Calculated properties

According to SevenNet-0+D3(BJ) (machine-learned potential), a neutral Zr-site vacancy in hafnium zirconate (No. 88) (24-atom cell, from the pure elements) has a formation energy of 15.6 eV.
According to DFT (r2SCAN), neutral antisite Pt on the Ni sublattice (site 5 of 6) in Pt5Ni6 (No. 1) (33-atom cell, Ni-rich) has a formation energy of 0.2 eV.
At the DFT (r2SCAN) level, a neutral Ge-site vacancy (site 11 of 14) in SnGe14C (No. 156) (48-atom cell, from the pure elements) shows a formation energy of 2.8 eV.
According to vdW-DF2, a neutral Ti-site vacancy in Ti3Co2Al3 (No. 189) (24-atom cell, from the pure elements) (remark: doubtful: it includes the strain energy of another functional's geometry) has a formation energy of 2.3 eV.
At the PET-OMAD-S (machine-learned potential) level, neutral antisite Ag on the Sn sublattice (site 1 of 2) in Ag12GaSn3 (No. 123) (32-atom cell, from the pure elements) shows a formation energy of 0.2 eV.
At the PET-OMat-S (machine-learned potential) level, neutral antisite La on the Ga sublattice (9-fold site) in LaPt6Ga4 (No. 187) (33-atom cell, from the pure elements) (remark: doubtful: the cell, or its vacuum, may be too small for this result) shows a formation energy of 1.1 eV.
According to SevenNet-l3i5 (machine-learned potential), neutral antisite Ga on the Al sublattice (site 2 of 3) in Ga3Al4BN8 (No. 8) (32-atom cell, from the pure elements) has a formation energy of 2.0 eV.
According to SCAN+rVV10, neutral antisite Rh on the Pt sublattice in ScRhPtZn (No. 216) (32-atom cell, from the pure elements) (remark: doubtful: it includes the strain energy of another functional's geometry) has a formation energy of 0.4 eV.
At the hybrid DFT (HSE06) level, a neutral native Cs interstitial in Cs3H2F (No. 164) (24-atom cell, from the pure elements) (remark: doubtful: it includes the strain energy of another functional's geometry) shows a formation energy of 3.2 eV.
According to N12, neutral antisite Se on the Te sublattice (site 4 of 4) in Hg3Zn2SeTe4 (No. 44) (30-atom cell, from the pure elements) (remark: doubtful: it includes the strain energy of another functional's geometry) has a formation energy of -0.2 eV.
At the DFT-PBEsol level, a neutral O-site vacancy (next to 2 Pd) in Ra2PdO3 (No. 71) (30-atom cell, from the pure elements) shows a formation energy of 2.9 eV.
At the r2SCAN+D4 level, a neutral Se vacancy (next to 2 Cd and 2 Zn) in MgCdZn2Se4 (Pmm2) (32-atom cell, from the pure elements) shows a formation energy of 3.2 eV.
At the mBEEF level, a neutral Si-site vacancy in SnGe2Si3N8 (No. 160) (28-atom cell, from the pure elements) (remark: doubtful: it includes the strain energy of another functional's geometry) shows a formation energy of 9.9 eV.
According to DFT-PBEsol, a neutral N-site vacancy (site 4 of 5) in InGa4N5 (No. 8) (30-atom cell, from the pure elements) has a formation energy of 2.4 eV.
According to PET-MAD-S 1.6 (machine-learned potential), a neutral Pd-site vacancy (next to 8 Pd and 4 Sc) in LaScPd6 (No. 123) (32-atom cell, from the pure elements) has a formation energy of 2.0 eV.
At the DFT (LDA) level, a neutral Pt-site vacancy in PtAlO4 (No. 109) (24-atom cell, from the pure elements) (remark: doubtful: it includes the strain energy of another functional's geometry) shows a formation energy of 8.5 eV.